Calculated properties

At the r²SCAN level, an ordered alloy with Ge on 1 of 8 Si sites in Si (space group Fd-3m) (neutral Si7Ge cell of symmetry P-43m) (remark: good to about 1 Å³) shows a misfit volume per Ge solute atom with respect to the pure host of 2.3 Å3.